Simulation summary

According to rev-vdW-DF2, Ru(C2H4)Cp(CO)2 adsorbed on Ru(10-11) (remark: a ligand is bound by another atom than usual; some starts fell apart, so it may be short-lived) has a q_ads (Bader) of -1.01 e, a work function shift on adsorption at 1 adsorbate per 1.59 nm² of -0.34 eV and a largest harmonic frequency of the adsorbed species of 3123 cm^-1.

At the PBEsol + Boltzmann transport with electron-phonon scattering level, L10 PdZn (remark: the same calculation in r2SCAN missed its lab check on Hall coefficients for a constant mean free path; so anisotropic that a polycrystal's value can lie far from the mean) shows an ordinary low-field Hall coefficient RH for B ∥ a at 295 K (negative for electrons) of 0.099 ×10⁻¹⁰ m³/C, an ordinary Hall resistivity per unit field ρH/B at 295 K for weak B along c (negative for electron-like conduction) of 1.40 ×10⁻¹⁰ m³/C, an ordinary Hall effect (OHE) coefficient averaged over orientations at 295 K (weak field, negative for electrons) of 0.533 ×10⁻¹⁰ m³/C and a phonon-limited μH at 295 K (from directional averages) of 15 cm² V⁻¹ s⁻¹.

At the r2SCAN level, H_i near the SiO2/Si(001) interface in model 2 (d = 0.1 Å into Si from interface 2, 2-fold Si coordination for q = +1, 1-fold for q = -1) (remark: one site in one model; includes a wider rearrangement of the stack; the same calculation in HSE06 missed its lab check) shows a thermodynamic transition level ε(+1/0) relative to the Si valence band maximum of 0.65 eV.

At the r2SCAN+rVV10 level, the etch step F2(g) → F (on a further Si) + F (on the site's neighbour Si and the site's own Sn), with the surface's Si-Sn (the named bond) parted (the first reaction of F2 near the Sn-Si back bond of (*Si)2SnF2; once the site has reacted with 1 F2; Sn in place of the reacting Si atom) on Si(100)-2×1 with the dangling bond of every dimer atom saturated by one F (1.18 nm² surface cell) shows a change in surface-normal dipole per cell with products adsorbed vs. the pre-reaction surface (outward positive) of 0.09 e Å.

According to r2SCAN molecular dynamics, one impact of a neutral 15 eV Ar atom on HfO2(-111) (monoclinic, fluorinated, 18.3 F/nm²) (incident along the normal, aimed at a point 0.1 Å from the highest atom, which is F, on a line that passes 0.08 Å from F 1.8 Å above the top and 0.69 Å from Hf at the top, slab at 0 K, depths below the host's highest atom, negative above it) (remark: one trajectory, not a mean) has a projectile depth d(t = 1.3 fs) of -5.02 Å, a projectile depth d(t = 8.9 fs) of -4.37 Å, a projectile depth d(t = 16.7 fs) of -3.72 Å, a projectile depth d(t = 26.3 fs) of -3.11 Å, a projectile depth d(t = 28.7 fs) of -3.02 Å and a projectile depth d(t = 69.6 fs) of -3.30 Å.

At the r2SCAN level, the V_Rh–H complex in orthorhombic rhodium silicide (Pnma) (hydrogen with 1 Rh and 1 Si in its coordination shell) (remark: not checked against measurements) shows an Eb of interstitial H to the vacancy (no ZPE, Eb > 0 for attraction) of 0.54 eV and an interstitial H–vacancy binding energy including zero-point energy (positive = attractive) of 0.50 eV.

According to r2SCAN-D4//ωB97X-D3(BJ), MoCl4 + Zn(C2H5)2 → Mo(C2H5)Cl3 + Zn(C2H5)Cl (gas-phase ligand exchange) (remark: not checked against measurements; a lower saddle may exist) has an enthalpy of activation at 298 K (triplet pathway, from separated reactants) of -11.4 kJ/mol.

According to HSE06-D3//r2SCAN+rVV10, WF6 adsorbed on amorphous SiO2 with 4.1 F per nm² (molecularly adsorbed at 0.69 per nm²) (remark: not checked against measurements; one small patch, and a learned potential made the glass; the surface is metastable, as it has a lower form) has an adsorption energy, negative when adsorption is favourable of -0.58 eV.

According to r2SCAN-D4//ωB97X-D3(BJ), the gas-phase dissociative ionization e⁻ + SiMe(NHMe) → SiMe + NHMe⁺ (rearranged) + 2 e⁻ (remark: not checked against measurements) has a thermochemical threshold at 0 K of 10.27 eV.

According to dielectric-dependent range-separated hybrid r2SCAN, an Co atom at an interstitial site inside a suspended 2H-WS2 monolayer (remark: the same atoms are lower as another defect; such values missed their lab check) has an E(2+/1+) - E_VBM of 0.13 eV, an E_CBM - E(2+/1+) of 2.80 eV, a CTL (+2/+1) w.r.t. vacuum of -6.31 eV, an E(1+/0) - E_VBM of 1.12 eV, an E_CBM - E(1+/0) of 1.80 eV and a CTL (+1/0) w.r.t. vacuum of -5.31 eV.

At the HSE06 level, Ca3Ag8 (Im-3m) (r2SCAN structure) shows a ρ₀ × λ, isotropic constant electron mean free path of 19.8 ×10⁻¹⁶ Ω m².

At the HSE06 on r2SCAN geometries level, a Ga atom (bonded to 4 O; 3.27 Å from the defect) at interstitial H (charge +1; as a hydroxyl; nearest metals Ga at 2.5 Å, In at 2.6 Å, Zn at 2.7 Å, Ga at 2.9 Å and Ga at 3.3 Å) in amorphous In-Ga-Zn oxide (In:Ga:Zn = 1:3:2) (remark: such values missed their lab check; a learned potential made the glass) shows a ⁷¹Ga quadrupole coupling C_Q (eQV_zz/h) of 17.9 MHz.

According to r2SCAN+rVV10//rev-vdW-DF2, loss of one Cl atom from adsorbed SiH3Cl to the surface, forming SiH3* and Cl*, on Si-terminated WSi2(112) in the tetragonal phase (remark: the same calculation in rev-vdW-DF2 missed its lab check) has a reaction barrier measured from the adsorbed reactant of 0.32 eV and a transition-state level on the energy profile, with the gas-phase reactant as zero of -0.03 eV.

At the HSE06 level, Si-site Cr in 4H-silicon carbide (P63mc) (4H polytype, charge +1, spin 1/2, on the hexagonal site of Si, about C1 symmetry, nucleus: Cr with 4 C at 1.89 to 1.90 Å, part of the defect and with the most spin) (remark: not checked against measurements) shows a nuclear quadrupole coupling e²qQ/h of ⁵³Cr of -26.4 MHz and an asymmetry parameter η of 0.81.

At the HSE06 ΔSCF on r2SCAN geometries level, a Ga atom (neighbours O at 1.88, 1.88 and 1.90 Å; H at 1.57 Å; nearest metal In at 2.98 Å; 1.57 Å from the defect) at an O vacancy holding one H (charge +1; as H on metal; the missing O was bonded to 3 In and 1 Ga; nearest metals Ga at 1.8 Å, In at 2.4 Å, In at 2.5 Å, In at 2.5 Å and Ga at 3.6 Å) in amorphous In-Ga-Zn oxide (In:Ga:Zn = 2:1:2) (remark: not checked against measurements; a learned potential made the glass; without the cell's charged background, about 0.2 eV higher per unit of positive charge) shows a ΔBE(Ga 2p) relative to the Ga mean in the defect-free film of 0.32 eV.

According to RPBE on r2SCAN geometries, dissolved Ru in NbN (P-6m2) (rich limits set by the pure elements or spontaneous vacancies, ignoring other compounds) (remark: the same calculation in r2SCAN missed its lab check; may not be converged with the cell's size; this route is in doubt) has an equilibrium activation energy for diffusion by the N vacancy mechanism, relative to its most stable site (Nb-rich limit) of 6.69 eV and an equilibrium Ea for N-vacancy-assisted diffusion from the ground-state site, N-rich of 12.41 eV.